Calculated properties

* α-cristobalite SiO2(101) with 4.9 single silanols per nm², band of the O-H stretch of weakly hydrogen-bonded OH bonded to Si (the lower in wavenumber of 2 such; one mode per cell) at the reacting site before the step O-SiMe3* + SiCl4 → O-SiCl3* + SiMe3Cl (earlier: SiMe3(NMe2) binds at O-H and loses NMe2 as HNMe2), 1.6 nm² cell: r2SCAN+rVV10 (remark: such values missed their lab check in r2SCAN+rVV10) harmonic frequency 3696 cm^-1, harmonic wavenumber after deuteration (H → D) 2692 cm^-1
* RhF6 adsorbed on Si-terminated MnP-type RhSi(011) (axes b < a < c) precovered with 7.6 CH3 per nm², in-plane cell area 1.58 nm²: RPBE//rev-vdW-DF2 (remark: the same calculation in rev-vdW-DF2 missed its lab check on clean surfaces; the layer rearranges into a higher form than its reference, and a lower one may exist; it may split as it lands; the search may have missed a lower arrangement of the layer) shift in adsorption energy vs. the clean surface (positive if weaker) 2.71 eV
* [Fe(C3H4N2)2(OH)(H2O)3]²⁺(aq), octahedral, sextet, ligand bound by 2 ring N, protonated at ring N ×2; ligand, in any protonation state: imidazole: B3LYP-D4/C-PCM with no outer waters highest harmonic frequency 3824 cm^-1
* first transition state for aqueous cleavage of the Sc-O bond in Sc(OH)F(H2O)-OSc(OH)2(H2O), a cluster model of Sc2O3, by H2O2 with its O-O bond intact, 3 further explicit waters, etchant at 1 mol/L, a path on which the metal first binds the new group; at this point: Sc-O forms: ωB97M-V/SMD//B3LYP-D4 WBI of the Sc–O bond to the leaving group 0.53, IAO atomic charge at the Sc centre 1.41 e, charge of the departing O atom in the intrinsic atomic orbital basis -0.84 e, Sc-O WBO (bond being formed) 0.09
* β-silicon carbide, iron dopant on a silicon site (FeSi), spin magnetic moments of 4 and 5 μB in charge states 0 and -1, respectively: HISS + one-dimensional multiphonon theory with HSE06 coupling (remark: other routes probably dominate; such values missed their lab check badly, and real capture can be far faster) electron-capture cross section of the 0 charge state at 300 K, direct multiphonon process 3.2e-22 cm²
* interstitial H near the HfO2/Si(001) interface, 0.1 Å into the amorphous HfO2 from interface 2, the lower (001) face of Si against HfO2, bonded to 1 O at charge +1, bonded to 1 H at charge -1: TASK (remark: one site in one model; the defect moves or rebonds away from this site; its depth differs with its charge; the same calculation in HSE06 missed its lab check) (+1/-1) charge transition level above the Si VBM 0.55 eV
* amorphous 1:2:1 indium-gallium-zinc oxide, O atom (bonded to 1 In, 1 Ga and 1 Zn at 1.85 to 2.27 Å), non-defective cell, melt-quench realization 6: HSE06 on r2SCAN geometries (remark: such values missed their lab check; a learned potential made the glass) ¹⁷O quadrupole coupling constant (C_Q) 5.54 MHz
* intermediate in the gas-phase ligand-exchange reaction Rh(CH3)3F3 + Al(CH3)3 → Rh(CH3)4F2 + Al(CH3)2F, doublet, whose only reacting bonds are the old Al-C and the new Al-F, off the path: PBE0-D3(BJ)//ωB97X-D3(BJ) (remark: not checked against measurements; a species has a lower, rearranged form) enthalpy relative to the separated reactants at 298 K -258.2 kJ/mol
* ordered In0.25Al0.75P in P-43m, cubic, palladium dopant on an aluminum site (PdAl), atomically ordered alloy: DD-RSH-CAM zero-phonon line for electron capture in charge state 0 1.48 eV, relaxation energy for electron capture in charge state 0 0.23 eV, mean phonon energy of the q → q − 1 electron-capture transition with q = 0 34 meV, lower-bound estimate of the Huang–Rhys parameter S for electron trapping in charge state 0 6.9, classical nonradiative multiphonon (NMP) barrier for electron capture in charge state 0 1.68 eV, emission peak energy for radiative electron capture in charge state 0 1.25 eV
* a-Ga2O3, Ga atom (bonded to 4 O; to 5 O without the defect; 2.36 Å from the defect) at an O vacancy (charge +2; the missing O was bonded to 3 Ga; nearest metals Ga at 2.4 Å, Ga at 2.5 Å, Ga at 2.7 Å, Ga at 3.1 Å and Ga at 3.7 Å): r²SCAN (remark: such values missed their lab check; a learned potential made the glass; includes a lasting rearrangement of the glass) C_Q(⁷¹Ga) 16.9 MHz, electric-field-gradient (EFG) asymmetry η 0.44
* aqueous [Ce(C2H5NO2)2(OH)2(H2O)4]²⁺, dodecahedral, singlet, ligand bound by 2 carboxyl O, protonated at amine N ×2; ligand, in any protonation state: glycinate: ωB97M-V/SMD//B3LYP-D4 with no outer waters Ce charge in Knizia's intrinsic atomic orbital scheme 1.33 e, mean intrinsic atomic orbital charge per glycinate ligand 0.34 e, mean IAO fragment charge per aquo ligand 0.14 e, average IAO charge per hydroxide ligand -0.29 e, IAO charge on the most positive H 0.429 e
* dissociation of adsorbed SiH3CH3 into adsorbed CH3 and SiH3 on the Si-terminated (112) surface of tetragonal MoSi2 carrying 4.0 PF3 per nm², in-plane cell area 1.24 nm²: harmonic transition-state theory on r2SCAN+rVV10//rev-vdW-DF2 (remark: the same calculation in rev-vdW-DF2 missed its lab check on clean surfaces' barriers; the layer has a lower arrangement that the search missed; counts from the reactant's rearranged layer; the top may be too high, as its layer is in a higher form than the reactant's; the search may have missed a lower arrangement of the layer; only an estimate, as no saddle converged) decadic logarithm of the reactive sticking coefficient at 300 °C in the absence of blocking by the layer -20.1
* unsupported 6-cation-layer Hf0.5Zr0.5O2 (100) slab cleaved from the antipolar Pbca phase, indexing cell: 10.0 × 5.2 × 5.1 Å, cation order: alternating Hf/Zr planes, HCl coverage: 2 per 27 Å² cell on each face: one-shot HSE06 on r2SCAN+rVV10 orbitals and geometries (remark: this method missed its lab check; sensitive to the arrangement of H; the k-mesh can miss a band edge) ionization energy (IE) from the bulk VBM to the mean vacuum level of the two faces 9.61 eV
* Ni(H2PO4)3(H2O)3⁻ (aq), octahedral, triplet, ligand bound by 3 phosphoryl O, protonated at phosphoryl O ×6; ligand, in any protonation state: phosphate: ωB97M-V/SMD//B3LYP-D4 with no outer waters HOMO level -10.129 eV, orbital energy of the possibly diffuse LUMO 0.626 eV, continuum-model energy of solvation -362.3 kJ/mol, dipole moment in the center-of-mass frame 17.71 D
* Ir(111) with no preadsorbed species, band of the up-and-down vibration of H bonded to three Ir (mixed with the in-plane vibration of H bonded to three Ir; 2 modes per cell) at the reacting site after the step SiH3* → SiH2* + H* (earlier: SiH4 dissociates at its bond to H), in-plane cell area of 1.0 nm²: PBEsol (remark: not checked against measurements; one H had left the Si atom beforehand, which the equation doesn't show; the product may have lower forms) IIR per cell (E ⊥ surface) 1.1 km/mol
* amorphous ternary oxide containing indium and gallium in a mole ratio of 2 to 1, In atom (with a share of the trapped electrons; neighbours O at 2.15, 2.28, 2.38 and 2.41 Å; nearest metal In at 3.02 Å; 3.02 Å from the defect) at interstitial H (charge -1; as a hydroxyl; nearest metals In at 2.8 Å, In at 2.8 Å, In at 3.0 Å, In at 3.0 Å and In at 3.2 Å): HSE06 ΔSCF on r2SCAN geometries (remark: not checked against measurements; a learned potential made the glass; metals trap two of the electrons, and in HSE06 such forms are almost never as stable as charge +1; includes a lasting rearrangement of the glass; without the cell's charged background, about 0.2 eV higher per unit of positive charge) ΔEB(In 3d) with respect to the pristine-film In average -0.43 eV
* ordered Mg0.5Zn0.5O in Pmc2_1, orthorhombic, hydrogen dopant on an oxygen site (HO), ordered alloy structure, 2a position with a local environment of 2 Mg and 2 Zn, site–neighbour distances averaging 1.98 Å: HSE06 H–Zn nearest-neighbour bond length for charge +1 1.98 Å, off-center displacement of H (charge state +1) 0.11 Å
* HCOOH(a) → CHOH(a) + O(a) on Ru(0001) precovered with 1.3 1,5-COD/nm², 1.59 nm² cell, cod: 1,5-cyclooctadiene: rev-vdW-DF2 (remark: this method missed its lab check on clean surfaces' barriers) forward activation barrier from the adsorbed reactant 0.60 eV
* isolated Mo atom adsorbed on the basal plane of single-layer 1T-PtSe2: r2SCAN+rVV10 (remark: this method missed its lab check on barriers; the adatom is metastable, as it's lower once it enters or rearranges the surface; it may sink or react before it hops; assumes that the spin changes freely along the path) adatom migration barrier for hopping in the most favorable direction 0.631 eV
* α-arsenic telluride in C2/m, monoclinic, cobalt interstitial (Co_i): r2SCAN+rVV10 (remark: a lower state may be missing) no. of unpaired e⁻ (charge +3) 0.0, no. of unpaired e⁻ (charge +1) 0.0, no. of unpaired e⁻ (charge 0) 1, no. of unpaired e⁻ (charge -1) 0.0
* amorphous ternary oxide containing indium and gallium in a mole ratio of 3 to 1, Ga atom (bonded to 5 O; 3.91 Å from the defect) at an O vacancy holding one H (charge +1; as H on metal; the missing O was bonded to 4 In; nearest metals In at 1.9 Å, In at 2.3 Å, In at 2.6 Å, In at 2.8 Å and In at 3.3 Å): r²SCAN (remark: not checked against measurements; a learned potential made the glass; without the cell's charged background, about 0.2 eV higher per unit of positive charge; with the core hole its sign may differ) Ga 1s XPS binding energy shift (initial-state approximation) referenced to the mean of all Ga sites in the defect-free film 0.23 eV, initial-state contribution to the Ga 1s binding energy shift, referenced to the same atom with no defect present 0.05 eV
* Al(CH3)2Cl on NiAl(110) with mixed Al/Ni termination and a dmap precoverage of 2.4 per nm², 1.64 nm² cell, dmap: 1-dimethylamino-2-propoxide: RPBE//rev-vdW-DF2 (remark: the same calculation in rev-vdW-DF2 missed its lab check on clean surfaces; the layer has a lower arrangement that the search missed) adsorption energy (negative values indicate binding) 0.05 eV
* ferroelectric orthorhombic hafnium oxide, fluorine–magnesium complex (FO–MgHf), charge 0, spin 1/2, on the O site with 3 Hf at a mean 2.10 Å, about C1 symmetry, nucleus: Mg with 6 O at 2.08 to 2.30 Å and 1 F at 2.33 Å, part of the defect, 2.1 Å from the atom with the most spin: PBEsol on HSE06 geometries (remark: this charge is never the stable one; the electron may be partly the host's own) ²⁵Mg nuclear quadrupole coupling constant 8.66 MHz, spin density integrated over the atom's Voronoi cell -0.004 electrons
* inward transport of atomic oxygen at the RuAl (100) facet terminated by aluminum, 9.8 at./nm² of adsorbed O (7 per simulation cell), surface-to-subsurface migration of the weakest-bound atom between its most stable sites, final depth up to 2.15 Å, others as surface spectators: r2SCAN+rVV10 on rescaled rev-vdW-DF2 geometries (remark: not checked against measurements; the layer reconstructs the surface, and other reconstructions may be lower; a whole plane shifted sideways, so it may depend on the slab's size; the saddle leads to a state with another adatom moved) ZPE-uncorrected overall barrier 1.19 eV
* CH3NH* → CH3N* + H* on Al/Cu-terminated θ-CuAl2(101): RPBE//rev-vdW-DF2 forward activation barrier from the adsorbed reactant 1.42 eV
* amorphous ternary oxide containing indium and zinc in a mole ratio of 5 to 1, O atom (neighbours Zn at 2.05 Å (which has 4 O), In at 2.09 Å (6 O), In at 2.09 Å (6 O), In at 2.19 Å (6 O)), quenched sample no. 2, free of defects, convolved with a 1 eV broadening function, energies calibrated on the observed peak of ZnO: r2SCAN with a full core hole (remark: not checked against measurements; a learned potential made the glass) O K-edge absorption cross section at the 1st of 3 peaks 1.01 Mb, O K-edge XANES peak height (absolute cross section, 2nd of 3 peaks) 0.62 Mb, σ_peak (O K-edge XAS, peak 3 of 3) 0.64 Mb
* amorphous 2:3:1 indium-gallium-zinc oxide, In atom (bonded to 6 O; 3.92 Å from the defect) at interstitial H (charge +1; as a hydroxyl; nearest metals Ga at 2.4 Å, Ga at 2.6 Å, In at 2.7 Å, Ga at 2.8 Å and Ga at 3.0 Å): HSE06 on r2SCAN geometries (remark: such values missed their lab check, which had only other elements; a learned potential made the glass) ¹¹⁵In C_Q -199 MHz
* wurtzite AlN in P63mc, Zr on Al's site, charge -1, 2 unpaired electrons, no free-carrier scattering, 1e20 defects/cm³, averaged over directions: r2SCAN + T-matrix and Boltzmann transport (remark: this method missed its lab check on dopants that give free carriers; the defect's scattering is probably a little low; leaves out scattering by the defect's spin or reorientation) lattice thermal conductivity (LTC) at T = 200 K 161 W/m·K, lattice thermal conductivity (LTC) at T = 400 K 92.8 W/m·K, lattice thermal conductivity (LTC) at T = 600 K 68.4 W/m·K
* (0001) surface of β-Si3N4 covered with NH2 (6.0 nm⁻²) and NH (6.0 nm⁻²), reaction N-AlMe(NH2)* + NH3 → N-Al(NH2)2* + CH4 (co-reactant's ligand exchange; following N-H* + AlMe3 → N-AlMe2* + CH4 and then N-AlMe2* + NH3 → N-AlMe(NH2)* + CH4; the grafted Al is bonded to one N and two NH2 of the surface), in-plane supercell area of 1.50 nm²: HSE06-D3(BJ)//r2SCAN+rVV10 (remark: r2SCAN+rVV10 missed its lab check on barriers) Ea (from the adsorbed state) 1.65 eV, TS energy relative to isolated reactants 1.21 eV, reverse activation energy from an intermediate 2.31 eV
* BN in F-43m, interstitial Fe, charge +1, 1 unpaired electron: HSE06 (remark: from a small supercell, whose images affect the defect strongly; rough, as a distortion around the defect is nearly unstable) Fe–B bond-stretching stiffness for each of the 2 B atoms closest to Fe 20.0 eV/Å², Fe–B bond-stretching force constant k (3rd–4th closest B atoms) 17.7 eV/Å², k_stretch(Fe–N) for the nearest N 21.6 eV/Å², bond-stretching force constant between iron and its 2nd closest nitrogen atom 19.8 eV/Å², Fe–N bond-stretching force constant k (3rd closest N atom) 17.6 eV/Å², radial spring constant between iron and the 4th to 6th closest nitrogen atoms 13.7 eV/Å²
* W on Ga's site near the interface of amorphous HfO2 on amorphous InGaZnO4, 1.4 Å into the amorphous InGaZnO4 from interface 1: TASK (remark: one site in one model; one charge is only metastable; the glass itself may hold the carrier; includes a wider rearrangement of the stack) +3/+2 trap level above the valence band edge of amorphous InGaZnO4 2.79 eV, +2/+1 trap level above the valence band edge of amorphous InGaZnO4 3.31 eV, +2/0 trap level above the valence band edge of amorphous InGaZnO4 3.13 eV
* amorphous ternary oxide containing indium and zinc in a mole ratio of 1 to 5, O atom (of a hydroxyl; neighbours Zn at 2.03 Å (which has 4 O), In at 2.24 Å (6 O), In at 2.26 Å (5 O); H at 1.011 Å; 1.01 Å from the defect) at interstitial H (charge +1; as a hydroxyl; nearest metals Zn at 2.3 Å, Zn at 2.4 Å, In at 2.5 Å, In at 2.7 Å and Zn at 2.9 Å), spectral broadening 1 eV, measured ZnO peak used as the energy calibration standard: r2SCAN with a full core hole (remark: such values missed their lab check; a learned potential made the glass) photon energy at which the O K-edge absorption cross section first reaches 0.25 Mb 533.00 eV, O K-edge XAS intensity-weighted average energy (IWAE, 528–548 eV) 539.52 eV, photon energy of the 1st of 2 absorption maxima at the oxygen K edge 534.7 eV, O K-edge photoabsorption peak location (no. 2 of 2) 539.6 eV